We ran LDA+U on a neutral vacant germanium site (VGe) (6-fold site) in monoclinic TiZrGe2O8 (No. 8) (calculated in a cell of 36 atoms) and found that its M_tot per cell is 4 μ_B and its largest local spin magnetic moment μ_spin is 1.012 μ_B.
When neutral antisite tantalum on the niobium sublattice (TaNb) in orthorhombic FeNb2Ta3 (No. 65) (calculated in a cell of 24 atoms) is calculated with r²SCAN (remark: doubtful), the M_tot per cell is 2.257 μ_B.
We ran PBEsol on neutral antisite titanium on the silver sublattice (TiAg) (site 2 of 2) in orthorhombic TiAg2K2Se4 (No. 21) (calculated in a cell of 36 atoms) and found that its M_tot per cell is 1 μ_B and its largest local spin magnetic moment μ_spin is 0.311 μ_B.
We ran optPBE-vdW on O substituting for F (site 2 of 2) in Ag2MnF6 (C2/m) (16.7% O) and found that its M_tot per cell is 2 μ_B and its largest local spin magnetic moment μ_spin is 2.367 μ_B.
When nitrogen at the carbon position (NC) (site 4 of 8) in trigonal ZrSiC2 (No. 156) (12.5% N-doped) is calculated with PBEsol (remark: doubtful: the moment doesn't fit the electron count, so bands are partly filled on this k-mesh), the M_tot per cell is 0.769 μ_B and the largest local spin magnetic moment μ_spin is 0.162 μ_B.
When a neutral vacant magnesium site (VMg) (site 2 of 2) in monoclinic CrMgO4 (No. 12) (calculated in a cell of 24 atoms) is calculated with LDA+U, the M_tot per cell is 2 μ_B and the largest local spin magnetic moment μ_spin is 0.422 μ_B.
We ran rSCAN on antimony at the silicon position (SbSi) (site 2 of 2) in α-SrSiO3 (No. 15) (substitution level 1/6) and found that its M_tot per cell is 1 μ_B and its largest local spin magnetic moment μ_spin is 0.268 μ_B.
We ran r2SCAN+rVV10 on a neutral vacant chlorine site (VCl) in tetragonal InBa3Se4Cl (No. 140) (calculated in a cell of 36 atoms) (remark: doubtful) and found that its M_tot per cell is 1 μ_B.